DFT results

| Formula | Space group | Theory | Mean electron effective mass [m_e] |
|---|---|---|---|
| InScGe2O7 | C2 | r2SCAN | 0.39 |